First-principles data

Calculations on S diffusion along the [1-210] symmetric tilt boundary with a (10-11) boundary plane in hcp Ru with PBEsol (remark: the same calculation in r2SCAN missed its lab check) yield an E_segr vs the solute in its ground-state site in bulk Ru (<0 = bound) of -1.11 eV.